| Compound | Functional | Minimum Ir distance at the step's foot [Å] | AIM atomic charge at the step's foot [e] | Magnitude of the Hirshfeld-partitioned spin moment at the step foot [Bohr magnetons] |
|---|---|---|---|---|
| isolated Sb(ads) at step B (triangular microfacet) of Ir(111) | r2SCAN+rVV10 | 2.70 | 0.54 | 0.00 |